r²SCAN run on tantalum tungsten germanide (TaWGe4) (P4/mmm) finished: cell volume per atom = 15.5 Å^3/atom